Formula	Symmetry	Theory	V/N [Å³ per atom]
RhPt$_{4}$Cu$_{7}$	P$\bar{3}$m1	DFT (r2SCAN)	13.2
Zn$_{2}$NBr	Pnma	DFT (r2SCAN)	18.1